Mn2Fe6O11 in P1, #1, transition: Curie by r²SCAN disordered spins → mean-field T_C from the disordered local moment (DLM) state 1125 K
Th2Co15Cu2 in R-3m, transition: Curie by r²SCAN disordered spins, mean field → mean-field T_C from the disordered local moment (DLM) state 1762 K